compound; symmetry; case; theory; remark; γ_surf [J/m²]
Mg17Hg12; I-43m; (310) surface; r2SCAN meta-GGA; perhaps lowered by a distortion; 0.6
HfTi4N6(130) slab; Cmcm; -; r2SCAN meta-GGA; -; 1.7
Li2Mo3Te4(010) slab; P-1; -; r2SCAN+rVV10; -; 0.5
CuAlBPN4(103) slab; I-4; -; r2SCAN meta-GGA; may be polar; 2.0
BaSrSiO4(100) slab; P2_1/c; -; r2SCAN meta-GGA; -; 0.9
ordered Ga0.25Al0.75N(001) slab; Pm; -; r2SCAN meta-GGA; -; 2.2
YZrRe2Os2(111) slab; Cmc2_1; -; r2SCAN meta-GGA; -; 2.7
VMnFeSi(110) slab; F-43m; no spin; r2SCAN meta-GGA; -; 3.2
PtInSi4P3; P1; (010) surface; DFT (PBEsol); may be polar; 0.9
Ni6RuZn(103) slab; I4_1/amd; -; r2SCAN meta-GGA; -; 2.2
Li7TlCo8C32O32(01-12) slab; R3m; no spin; r2SCAN meta-GGA; -; 0.2
Ca4Sb2Te(100) slab; I-42d; -; r2SCAN+rVV10; may be polar; 0.9
Ta10Ge6Si; P-31m; (11-20) surface; r2SCAN meta-GGA; -; 1.9
Sc4Ru3Ga(321) slab; Im-3m; -; r2SCAN meta-GGA; -; 1.9
Y4C5(201) slab; Pbam; -; r2SCAN+rVV10; -; 1.2
LaSCl(110) slab; F-43m; -; r2SCAN+rVV10; -; 0.6
AgAu6Sc7O14(12-32) slab; R-3; -; r2SCAN meta-GGA; -; 0.8
TiNiSi-type NbOsSi(101) slab; -; -; r2SCAN meta-GGA; -; 2.5
RhPd6Ag7Zn6(11-1) slab; Cm; -; r2SCAN meta-GGA; -; 1.2
NbFeSn(010) slab; Pnma; -; r2SCAN meta-GGA; -; 1.5
Pt2NiAl(212) slab; P4/mmm; -; r2SCAN+rVV10; -; 2.3
CuPd2Te2(110) slab; C2; -; r2SCAN meta-GGA; -; 0.4
telluropalladinite (Pd9Te4); -; (001) surface; RPBE; -; 0.5
NaNbTe2; P63/mmc; (10-14) surface; r2SCAN+rVV10; -; 0.7